First-principles data

According to r2SCAN meta-GGA, Ba₂Ir₂O₉Sr₂ [#164] has a mass per unit volume of 6.816 g cm⁻³, a mean NN distance of 2.136 angstrom, a unit cell dimension a of 5.745 angstrom, a c-axis length of 8.337 angstrom, an average distance from Ba to its 6 nearest neighbors of 2.716 angstrom and an average distance from Sr to its 6 nearest neighbors of 2.745 angstrom.
At the r2SCAN meta-GGA level, Y4N2BrCl5 [Cm] shows a mass per unit volume of 3.806 g cm⁻³, a mean NN distance of 2.518 angstrom, a unit cell dimension a of 15.79 angstrom, a unit-cell edge length b of 3.840 angstrom, a c-axis length of 10.64 angstrom and a conventional unit cell angle β of 120.0 degrees.
According to r2SCAN meta-GGA, AgAlNiTi₃ [#139] has a mass per unit volume of 6.035 g cm⁻³, a mean NN distance of 2.688 angstrom, a unit cell dimension a of 4.009 angstrom, a c-axis length of 23.08 angstrom, an average distance from Ni to its 13 nearest neighbors of 2.860 angstrom and an average distance from Ag to its 13 nearest neighbors of 2.854 angstrom.
At the DFT (PBEsol) level, FeNiGa6 [Pmn21] shows a mass per unit volume of 7.212 g cm⁻³, a mean NN distance of 2.350 angstrom, a unit cell dimension a of 6.379 angstrom, a unit-cell edge length b of 6.221 angstrom, a c-axis length of 6.184 angstrom and an average distance from Ni to its 9 nearest neighbors of 2.461 angstrom.
According to HSE06 hybrid DFT, AsCoP [#14] has a mass per unit volume of 6.638 g cm⁻³, a mean NN distance of 2.230 angstrom, a unit cell dimension a of 5.680 angstrom, a unit-cell edge length b of 5.658 angstrom, a c-axis length of 5.700 angstrom and a conventional unit cell angle β of 115.8 degrees.
According to HSE06 hybrid DFT, Ga2Se3S2 [Cm] has a mass per unit volume of 4.234 g cm⁻³, a mean NN distance of 2.351 angstrom, a unit cell dimension a of 10.48 angstrom, a unit-cell edge length b of 6.312 angstrom, a c-axis length of 7.353 angstrom and a conventional unit cell angle β of 134.8 degrees.
At the HSE06 hybrid DFT level, Br₅ClPtRa [#8] shows a mass per unit volume of 5.354 g cm⁻³, a mean NN distance of 2.527 angstrom, a unit cell dimension a of 8.186 angstrom, a unit-cell edge length b of 10.49 angstrom, a c-axis length of 6.741 angstrom and a conventional unit cell angle β of 113.4 degrees.
At the HSE06 hybrid DFT level, AlIn2Ga3PAs5 [R3] shows a mass per unit volume of 4.994 g cm⁻³, a mean NN distance of 2.468 angstrom, a unit cell dimension a of 7.057 angstrom, a c-axis length of 20.16 angstrom, an average distance from In to its 4 nearest neighbors of 2.593 angstrom and an average distance from Al to its 4 nearest neighbors of 2.430 angstrom.
At the r2SCAN meta-GGA level, Al₂CoRu₇Ti₆ [#5] shows a mass per unit volume of 8.245 g cm⁻³, a mean NN distance of 2.597 angstrom, a unit cell dimension a of 6.066 angstrom, a unit-cell edge length b of 12.13 angstrom, a c-axis length of 6.063 angstrom and a conventional unit cell angle β of 90.15 degrees.
According to r2SCAN meta-GGA, Bi₂IrZr₆ [#189] has a mass per unit volume of 9.429 g cm⁻³, a mean NN distance of 2.897 angstrom, a unit cell dimension a of 7.981 angstrom, a c-axis length of 3.695 angstrom and an average distance from Bi to its 9 nearest neighbors of 3.066 angstrom.
At the DFT (PBEsol) level, In3FeIr4O14 [R-3m] (remark: doubtful) shows a mass per unit volume of 9.453 g cm⁻³ and an average distance from Fe to its 8 nearest neighbors of 2.271 angstrom.
According to HSE06 hybrid DFT, CaIn₂STe₃ [#5] has a mass per unit volume of 5.032 g cm⁻³, a mean NN distance of 2.745 angstrom, a unit cell dimension a of 6.929 angstrom, a unit-cell edge length b of 11.28 angstrom, a c-axis length of 6.700 angstrom and a conventional unit cell angle β of 120.4 degrees.
According to r2SCAN meta-GGA, AsP₅S₂Sc₈ [#71] has a mass per unit volume of 3.622 g cm⁻³, a mean NN distance of 2.643 angstrom, a unit cell dimension a of 7.513 angstrom, a unit-cell edge length b of 7.513 angstrom, a c-axis length of 10.62 angstrom and an average distance from As to its 6 nearest neighbors of 2.660 angstrom.
According to r2SCAN meta-GGA, MnFe4Co6Ge [Imm2] has a mass per unit volume of 8.433 g cm⁻³, a mean NN distance of 2.450 angstrom, a unit cell dimension a of 4.027 angstrom, a unit-cell edge length b of 5.697 angstrom, a c-axis length of 12.09 angstrom and an average distance from Mn to its 8 nearest neighbors of 2.480 angstrom.
At the DFT (PBEsol) level, Ag₁₀AuPt [#8] shows a mass per unit volume of 12.31 g cm⁻³, a mean NN distance of 2.837 angstrom, a unit cell dimension a of 5.687 angstrom, a unit-cell edge length b of 9.383 angstrom, a c-axis length of 7.573 angstrom and a conventional unit cell angle β of 100.8 degrees.
At the r2SCAN meta-GGA level, C₄MoTiZr₃ [#8] shows a mass per unit volume of 6.531 g cm⁻³, a mean NN distance of 2.156 angstrom, a unit cell dimension a of 10.02 angstrom, a unit-cell edge length b of 4.674 angstrom, a c-axis length of 7.070 angstrom and a conventional unit cell angle β of 134.4 degrees.
According to r2SCAN+D3(BJ), At₆C₃In₂Lu₄ [#12] has a mass per unit volume of 9.280 g cm⁻³, a mean NN distance of 2.727 angstrom, a unit cell dimension a of 6.647 angstrom, a unit-cell edge length b of 11.39 angstrom, a c-axis length of 10.52 angstrom and a conventional unit cell angle β of 90.00 degrees.
At the rVV10 level, Br₂CoCrTe₂ [#2] shows a mass per unit volume of 5.743 g cm⁻³, a mean NN distance of 2.582 angstrom, a unit cell dimension a of 7.074 angstrom, a unit-cell edge length b of 7.366 angstrom, a c-axis length of 7.419 angstrom and an average distance from Co to its 6 nearest neighbors of 2.583 angstrom.
At the HSE06 hybrid DFT level, BiBr₂CdCl₄Rb [#5] shows a mass per unit volume of 3.639 g cm⁻³, a mean NN distance of 2.770 angstrom, a unit cell dimension a of 7.184 angstrom, a unit-cell edge length b of 12.22 angstrom, a c-axis length of 7.375 angstrom and a conventional unit cell angle β of 92.78 degrees.
At the HSE06 hybrid DFT level, Sr3Ca5Ni2S12 [R32] shows a mass per unit volume of 3.304 g cm⁻³, a mean NN distance of 2.531 angstrom, a unit cell dimension a of 11.15 angstrom, a c-axis length of 13.51 angstrom, an average distance from Ca to its 6 nearest neighbors of 2.868 angstrom and an average distance from Sr to its 6 nearest neighbors of 2.979 angstrom.
At the r2SCAN meta-GGA level, AlIn₂MnS₈Zn₂ [#12] shows a mass per unit volume of 4.174 g cm⁻³, a mean NN distance of 2.398 angstrom, a unit cell dimension a of 12.59 angstrom, a unit-cell edge length b of 7.373 angstrom, a c-axis length of 7.307 angstrom and a conventional unit cell angle β of 124.9 degrees.
According to r2SCAN meta-GGA, Al₃GaS₂Se₄ [#1] has a mass per unit volume of 3.626 g cm⁻³, a mean NN distance of 2.284 angstrom, a unit cell dimension a of 6.626 angstrom, a unit-cell edge length b of 6.627 angstrom, a c-axis length of 6.757 angstrom and an average distance from Ga to its 4 nearest neighbors of 2.391 angstrom.
At the r2SCAN meta-GGA level, SrCaRhAgN [Pmmm] shows a mass per unit volume of 5.653 g cm⁻³, a mean NN distance of 2.441 angstrom, an average distance from Ca to its 2 nearest neighbors of 2.559 angstrom and an average distance from Sr to its 2 nearest neighbors of 2.666 angstrom.
According to r2SCAN meta-GGA, Y3Cu2AgAl3 [P-6] has a mass per unit volume of 5.438 g cm⁻³, a mean NN distance of 2.753 angstrom, a unit cell dimension a of 7.138 angstrom, a c-axis length of 4.033 angstrom, an average distance from Ag to its 9 nearest neighbors of 2.944 angstrom and an average distance from Cu to its 9 nearest neighbors of 2.792 angstrom.
According to rVV10, HfTe₁₈Ti₅ [#1] has a mass per unit volume of 6.539 g cm⁻³, a mean NN distance of 2.865 angstrom, a unit cell dimension a of 7.126 angstrom, a unit-cell edge length b of 9.716 angstrom, a c-axis length of 10.79 angstrom and an average distance from Hf to its 8 nearest neighbors of 3.022 angstrom.
According to r2SCAN meta-GGA, Al₂C₂TaZr₃ [#8] has a mass per unit volume of 6.714 g cm⁻³, a mean NN distance of 2.406 angstrom, a unit cell dimension a of 29.12 angstrom, a unit-cell edge length b of 3.255 angstrom, a c-axis length of 5.665 angstrom and a conventional unit cell angle β of 101.2 degrees.
At the DFT (PBEsol) level, Ag₈Au₂InSn [#2] shows a mass per unit volume of 11.78 g cm⁻³, a mean NN distance of 2.859 angstrom, a unit cell dimension a of 5.077 angstrom, a unit-cell edge length b of 6.435 angstrom, a c-axis length of 7.122 angstrom and an average distance from In to its 12 nearest neighbors of 2.918 angstrom.
According to r2SCAN meta-GGA, Ga₃InS₆ [#1] has a mass per unit volume of 3.748 g cm⁻³, a mean NN distance of 2.275 angstrom, a unit cell dimension a of 6.575 angstrom, a unit-cell edge length b of 6.606 angstrom, a c-axis length of 7.091 angstrom and an average distance from Ga to its 4 nearest neighbors of 2.293 angstrom.
According to r2SCAN meta-GGA, BaSrCd2Hg2 [Imm2] has a mass per unit volume of 8.148 g cm⁻³, a mean NN distance of 3.261 angstrom, a unit cell dimension a of 6.092 angstrom, a unit-cell edge length b of 6.459 angstrom, a c-axis length of 8.814 angstrom and an average distance from Hg to its 6 nearest neighbors of 3.162 angstrom.
According to HSE06 hybrid DFT, Ga₂Te₃ (gallium sesquitelluride) [#9] has a mass per unit volume of 5.444 g cm⁻³, a mean NN distance of 2.601 angstrom, a unit cell dimension a of 7.274 angstrom, a unit-cell edge length b of 12.78 angstrom, a c-axis length of 7.242 angstrom and a conventional unit cell angle β of 108.8 degrees. Experimentally, Ga2Te3 (α, F-43m) has a density of 5.57 g/cm³ (300 K).
At the r2SCAN meta-GGA level, Ag₂AlCu₂GaTi₂ [#115] shows a mass per unit volume of 7.426 g cm⁻³, a mean NN distance of 2.687 angstrom, an average distance from Al to its 8 nearest neighbors of 2.685 angstrom and an average distance from Ga to its 8 nearest neighbors of 2.698 angstrom.
According to HSE06 hybrid DFT, KAlSe2 [C2/c] has a mass per unit volume of 3.003 g cm⁻³, a mean NN distance of 2.633 angstrom, a unit cell dimension a of 8.343 angstrom, a unit-cell edge length b of 11.20 angstrom, a c-axis length of 6.115 angstrom and a conventional unit cell angle β of 119.9 degrees.